Computed values

Crystal	Case	Functional	Remark	Mg 2p3/2 BE (vs. E_vac of the adsorbate-free surface, one-point calibration to experiment) [eV]
amorphous InGaZnO4 with 6.9 OH per nm²	Mg atom (bonded to 6 C, and to 2 O of the surface) of intact adsorbed MgCp2, coverage 0.86 per nm²	r2SCAN ΔSCF on r2SCAN+rVV10 geometries	its lab check passed, but had no case like this; one small patch, and a learned potential made the glass; the surface is metastable, as it has a lower form; partly dissociated, with a bond stretched by over 18%; its calibration, in a metal, may not carry over; a bond of the surface opens	55.31